At the SevenNet-0 (machine-learned potential) level, Ba3HfO5 in I4/mcm, no. 140 shows an E_form of -2.92 eV atom⁻¹. According to MACE-MPA-0+D3(BJ) (machine-learned potential), a 2D form of ordered W0.5Mo0.5Se2 in Pmmn, no. 59 (1 layer) has an E_form of -0.56 eV atom⁻¹. At the MACE-MPA-0 (machine-learned potential) level, rock-salt germanium carbide shows an E_form of 1.21 eV atom⁻¹. At the PET-MAD-S 1.6 (machine-learned potential) level, BiGeSbTe4 in C2/m, no. 12 shows an E_form of 0.03 eV atom⁻¹. According to MACE-MPA-0 (machine-learned potential), Hf2WTiC4 in C2/m has an E_form of -0.76 eV atom⁻¹. At the DFT (PBEsol) level, a 2D form of PdSe3Ta2Te3 (remark: doubtful: it includes the strain energy of another functional's geometry) shows an E_form of -0.48 eV atom⁻¹. At the PET-MAD-S 1.6 (machine-learned potential) level, AsGa2In2PSb2 in Cm, no. 8 shows an E_form of -0.24 eV atom⁻¹. According to optB86b-vdW, r-BN in R3m (remark: doubtful: it includes the strain energy of another functional's geometry) has an E_form of -1.38 eV atom⁻¹. Experimentally, it has a formation enthalpy of -247.6 kJ/mol (r-BN (rhombohedral), 298 K, derived from measured w-BN to r-BN transformation enthalpy, transformation enthalpy calorimetry). At the DFT (PBEsol) level, KNaAg4S3 in Cm shows an E_form of -0.45 eV atom⁻¹. According to PET-OMat-S (machine-learned potential), CN5Ta4W2 in Pm, no. 6 has an E_form of -0.80 eV atom⁻¹. At the DFT (PBEsol) level, GeMoSi in I4mm, no. 107 (remark: doubtful: it includes the strain energy of another functional's geometry) shows an E_form of -0.39 eV atom⁻¹. At the PET-OMat-S (machine-learned potential) level, Li2MgPb in P63/mmc, no. 194 shows an E_form of -0.23 eV atom⁻¹. At the PET-MAD-S 1.6 (machine-learned potential) level, GeSb2Se2Te2 in R3m, no. 160 (remark: doubtful: it includes the strain energy of another functional's geometry) shows an E_form of -0.14 eV atom⁻¹. According to MACE-MPA-0 (machine-learned potential), Fe4Ni in C2/m has an E_form of 0.03 eV atom⁻¹. At the r2SCAN+rVV10 level, a 2D form of Ga3H2P3 in R3m, no. 160 (1 layer) (remark: doubtful: it includes the strain energy of another functional's geometry) shows an E_form of -0.26 eV atom⁻¹. According to DFT-LDA, CdO6Se2Zn in P21/c, no. 14 has an E_form of -1.27 eV atom⁻¹. At the DFT (PBEsol) level, ordered TiSi0.5Ge0.5 in C2/m, no. 12 (remark: doubtful: it includes the strain energy of another functional's geometry) shows an E_form of -0.57 eV atom⁻¹. At the DFT (PBE) level, GeSc2SeTe3 in Imm2, no. 44 (remark: doubtful: it includes the strain energy of another functional's geometry) shows an E_form of -0.87 eV atom⁻¹. According to SevenNet-l3i5 (machine-learned potential), BaCdO4Pb in I4mm, no. 107 has an E_form of -1.29 eV atom⁻¹. At the SCAN level, SiGe in Pmma (remark: doubtful: it includes the strain energy of another functional's geometry) shows an E_form of 0.03 eV atom⁻¹. At the revPBE level, ScCu2InO4 in P-3m1 (remark: doubtful: it includes the strain energy of another functional's geometry) shows an E_form of -1.70 eV atom⁻¹. At the DFT (PBEsol) level, Al5Cu4Ni in C2/m, no. 12 shows an E_form of -0.32 eV atom⁻¹. At the DFT (PBEsol) level, Co4Cu3 in P3m1, no. 156 shows an E_form of 0.08 eV atom⁻¹. At the PBEsol+D3(BJ) level, ordered ZnSe0.75S0.25 in P-43m, no. 215 shows an E_form of -0.66 eV atom⁻¹. At the DFT (PBE) level, AlAs2GaIn3P3 in Cm, no. 8 shows an E_form of -0.32 eV atom⁻¹. According to DFT (PBE), CePtSi2 in Cmcm, no. 63 has an E_form of -0.99 eV atom⁻¹. At the DFT-LDA level, LaBiPb2 in P4/mmm shows an E_form of -0.55 eV atom⁻¹. According to MACE-MPA-0 (machine-learned potential), W3Mn in R-3m has an E_form of 0.08 eV atom⁻¹. At the DFT (PBEsol) level, lithium aluminum disulfide in R3m, no. 160 shows an E_form of -1.14 eV atom⁻¹. At the MS2 level, SrH2 in Fm-3m shows an E_form of -0.65 eV atom⁻¹. Experimentally, SrH2 (Pnma) has a formation enthalpy of -43 kcal/mol, or -0.622 eV/atom (298 K). According to SevenNet-l3i5 (machine-learned potential), ordered Ga0.5Al0.5As in Cm, no. 8 has an E_form of -0.43 eV atom⁻¹. At the RPBE level, GePd2Pt2Si3 in Pm, no. 6 (remark: doubtful: it includes the strain energy of another functional's geometry) shows an E_form of -0.50 eV atom⁻¹.